| Compound | Case | Method | Remark | Result |
|---|---|---|---|---|
| aqueous oxidation of the Si-P bond of SiH2(OH)-PH2 (a cluster model of phosphorus-doped silicon) by peracetic acid | microsolvated by 3 additional H2O, c(etchant) = 1 mol/L, oxidation in multiple steps | ωB97M-V/C-PCM//B3LYP-D4 | this method missed its lab check; B3LYP-D4 and ωB97M-V disagree, so the saddle may be misplaced | Gibbs energy barrier at 25 °C (largest rise from the reactants or any minimum reached first) 92.1 kJ/mol; log10 of the Eyring rate per bond in s⁻¹ (25 °C, 1 mol/L of etchant) -3.3 |
| the gas-phase reaction ZnMe(CH2Ph) → ZnMe + CH2Ph | - | r2SCAN-D4//PBE0-D3(BJ) | the same calculation in ωB97M-V missed its lab check | bond dissociation enthalpy at 298 K 230.5 kJ/mol |
| SiCl2F2(a) → SiCl2F(a) + F(a) on the Si-terminated (10-12) face of NbSi2 | - | RPBE//rev-vdW-DF2 | - | energy of the transition state relative to the gas-phase reactant 1.24 eV |
| the reaction CH3CH* → CH3C* + H* on Si-terminated PtSi(011) (axes b < a < c) | - | harmonic transition-state theory on rev-vdW-DF2 | this method missed its lab check on barriers | log10 of the forward rate constant in s⁻¹ (200 °C) -2.1; log10 of the forward rate constant in s⁻¹ (300 °C) 0.6; log10 of the forward rate constant in s⁻¹ (400 °C) 2.5 |
| amorphous indium-gallium oxide (3:1 In:Ga) | O atom (neighbours In at 2.08 Å (which has 4 O), In at 2.09 Å (4 O), In at 2.18 Å (6 O); 2.89 Å from the defect) at an O vacancy holding one H (charge 0; as H on metal; the missing O was bonded to 2 In and 1 Ga; nearest metals In at 2.0 Å, In at 2.1 Å, In at 3.4 Å, In at 3.5 Å and In at 3.7 Å) | LAK on r2SCAN geometries | not checked against measurements; a learned potential made the glass; this form is never the stable one in HSE06 | isotropic ¹⁷O hyperfine coupling -102 MHz; principal ¹⁷O hyperfine value (smallest in size) -79.0 MHz; principal ¹⁷O hyperfine value (middle in size) -80.0 MHz; principal ¹⁷O hyperfine value (largest in size) -149 MHz |
| second transition state of attack by aqueous HF with H3O⁺ on the GeO2 model cluster GeCl3-OGeH3 (Ge–O cleavage pathway) | 3 further explicit waters, etchant at 1 mol/L, its parts already together, associative path; at this point: H transfer | ωB97M-V/SMD//B3LYP-D4 | - | Ge-O Wiberg bond order (bond to the leaving group) 0.62; intrinsic atomic orbital charge on the central Ge 1.30 e; intrinsic atomic orbital charge on the leaving O -0.79 e |
| the reaction 4 Al(CH3)3(g) + 1/2 [ScI3]2(g) → Al3Sc(s) + AlI3(g) + 6 C2H6(g) | - | RPBE//rev-vdW-DF2 | this method missed its lab check, putting depositions too far uphill | electronic reaction energy -3.09 eV; reaction free energy with each gas at 1 bar (200 °C) -2.77 eV; reaction free energy with each gas at 1 bar (300 °C) -2.78 eV; reaction free energy with each gas at 1 bar (400 °C) -2.78 eV |
| Al2SiO5 (amorphous) | reaction Si-O + HF → Si-F + H-O of one molecule with one Si-O bond, attack on Si bonded to 4 O, cleaving one typical 1.63 Å bond to O that bridges 2 Si at 170° | r2SCAN on r2SCAN+rVV10 geometries | barely checked against measurements; a learned potential made the glass; other bonds change too; probably about 0.2 eV too low, to judge by coupled cluster on molecules; the search is unsure in glasses with a metal; the highest of 2 saddles; includes the molecule's move from another atom, where it may react more easily | activation barrier (from the molecule's lowest state beside the bond) 1.32 eV |
| migration of the H atom deeper into Ru at its (0001) surface | θ_H = 1.7 atoms/nm², lowest surface minimum → lowest subsurface minimum ≤ 2.15 Å deep | r2SCAN+rVV10 on rescaled rev-vdW-DF2 geometries | - | overall barrier (without zero-point energy) 1.11 eV |
| amorphous SiO2 with 4.1 OH per nm² | (cyclopentadienyl)tris(dimethylamido)hafnium adsorbed on a full inhibitor layer of bis(dimethylamino)dimethylsilane (bound by SiMe2(NMe2)2 + H* → SiC4H12N* + C2H7N; 2.1 per nm²), 1.45 nm² cell, gas at 10 Pa | transition-state theory on ωB97M-V//r2SCAN+rVV10 | not checked against measurements; one patch of a glass that a learned potential made; the slab has a lower form; with estimated vibrations | log10 of the equilibrium fractional coverage by the intact molecule, ignoring reactions (250 °C) -7.2 |
| gas-phase reaction SiEt(NMe2)3 → Si(NMe2)3 + Et | - | a collision-limit estimate on r2SCAN-D4//PBE0-D3(BJ) | not checked against measurements | log10 of an upper bound on the high-pressure rate constant in s⁻¹ (200 °C) -15.5; log10 of an upper bound on the high-pressure rate constant in s⁻¹ (300 °C) -9.2; log10 of an upper bound on the high-pressure rate constant in s⁻¹ (400 °C) -4.8 |
| [MoO2(C3H4O3)(OH)(H2O)]⁻(aq) | distorted octahedral, singlet, ligand bound by 1 alcohol O and 1 carboxyl O; ligand, in any protonation state: L-lactate | ωB97M-V/SMD//B3LYP-D4 with no outer waters | - | Wiberg bond order from Mo to the ligand's alcohol O 0.73; Wiberg bond order from Mo to the ligand's carboxyl O 0.31; Wiberg bond order from Mo to oxo 1.65; Wiberg bond order from Mo to hydroxide 0.73; Wiberg bond order from Mo to water 0.12 |
| aqueous cleavage of the Si-H bond of Si(SiH3)(PH2)(OH)-H (a cluster model of silicon with phosphorus) by F⁻ | 3 additional explicit H₂O, etchant at 1 mol L⁻¹, associative reaction path | ωB97M-V/SMD//B3LYP-D4 | this method missed its lab check; rough, as its top isn't a saddle | Gibbs energy barrier at 25 °C (largest rise from the reactants or any minimum reached first) 83.1 kJ/mol; log10 of the Eyring rate per bond in s⁻¹ (25 °C, 1 mol/L of etchant) -1.8; log10 of the second-order Eyring rate constant per bond in L mol⁻¹ s⁻¹ (25 °C, dilute limit) -1.8 |
| Σ17(530)[001] STGB in fcc Au | - | DFT (r2SCAN) | - | shortest Au-Au distance 2.65 Å |
| gas-phase dissociation IrCp(CNMe) → Ir(CNMe) + Cp | CNMe: methyl isocyanide | B2GP-PLYP-D3(BJ)//ωB97X-D3(BJ) | not checked against measurements; a ground state's spin is unsure | bond dissociation energy at 0 K 3.22 eV |
| free-standing 1T-SnS2 monolayer with Zn at the Sn site | - | hybrid DFT (HSE06) | not checked against measurements | formation energy when neutral (from hcp Zn and α-Sn) 1.41 eV |
| P substituting for one Mo atom 4.0 Å beneath the stepped Mo(321) surface | - | BEEF-vdW on rescaled rev-vdW-DF2 geometries | the same calculation in rev-vdW-DF2 missed its lab check on pure metals | substitution energy (P taken from gaseous PH3 minus 3/2 H2, Mo returned to solid Mo) 0.06 eV |
| amorphous InGaZnO4 cooled from the melt at 270 K/ps | O atom (bonded to 1 In, 2 Ga and 1 Zn; 2.65 Å from the defect) at an O vacancy (charge 0; the missing O was bonded to 2 In and 2 Zn; nearest metals Zn at 1.5 Å, Zn at 1.9 Å, In at 1.9 Å, In at 2.4 Å and Ga at 3.5 Å) | HSE06 on r2SCAN geometries | such values missed their lab check; a learned potential made the glass | quadrupole coupling C_Q of ¹⁷O 2.37 MHz |
| amorphous indium-gallium oxide (1:1 In:Ga) | Ga atom (neighbours O at 1.86, 1.88, 1.90, 1.98 and 1.98 Å; nearest metal Ga at 2.88 Å; 3.92 Å from the defect) at an O vacancy (charge +2; the missing O was bonded to 2 In and 1 Ga; nearest metals In at 2.1 Å, In at 2.7 Å, Ga at 3.0 Å, Ga at 3.1 Å and Ga at 3.2 Å) | r2SCAN ΔSCF | not checked against measurements; a learned potential made the glass; includes a lasting rearrangement of the glass; without the cell's charged background, about 0.2 eV higher per unit of positive charge | core-level Ga 2p binding-energy shift (relative to its element's mean in the defect-free film) -0.39 eV |
| cluster of 6 Ir atoms on the bare RuO2(110) surface | most stable configuration found, no reaction with the surface | DFT (PBEsol) | the same calculation in r2SCAN+rVV10 missed its lab check; rests on an intact structure that is metastable against reacting with the surface; the slab's magnetism may be an artefact | binding energy per atom against isolated adatoms (positive if bound) 1.80 eV; energy to detach one atom as an isolated adatom 1.83 eV; energy to split into adsorbed clusters of 4 and 2 atoms 2.76 eV |
| 4H-silicon carbide | Sb(Si), polytype 4H, h site of the Si sublattice, defect charge +1 | HSE06 (partly with r2SCAN force constants) + T-matrix | not checked against measurements; the defect's scattering is probably a little low; a weak resonance can come from the cell's size; from a small supercell, whose images affect the defect strongly | resonant phonon-scattering frequency 4.9 THz |
| the gas-phase dissociative ionization e⁻ + MgCl(NMe2) → MgCl⁺ + NMe2 + 2 e⁻ | - | B2GP-PLYP-D3(BJ)//ωB97X-D3(BJ) | not checked against measurements | thermochemical threshold energy at 0 K 10.58 eV |
| the gas-phase reaction ScCl2(NH2) → ScCl2 + NH2 | - | a collision-limit estimate on PBE0-D3(BJ) | not checked against measurements | log10 of an upper bound on the high-pressure rate constant in s⁻¹ (200 °C) -27.7; log10 of an upper bound on the high-pressure rate constant in s⁻¹ (300 °C) -19.7; log10 of an upper bound on the high-pressure rate constant in s⁻¹ (400 °C) -14.2 |
| decomposition of surface-bound HBr to Br* and H* on Si-terminated C54 TiSi2 (111) | - | r2SCAN+rVV10//rev-vdW-DF2 | the same calculation in rev-vdW-DF2 missed its lab check; the saddle is mainly another motion than the bond's breaking | activation barrier from the adsorbed reactant 0.00 eV; energy of the transition state relative to the gas-phase reactant -0.26 eV |